First-principles data

rVV10 gives triclinic Al2Ge4O11 in P-1, No. 2 a lowest Γ-point phonon frequency excluding acoustic modes (imaginary reported as negative) of 63.03 cm⁻¹.

LDA gives SrSnBr6 in Fm-3m (remark: doubtful) a harmonic average of the effective mass of holes over crystal directions of 1.459 mₑ.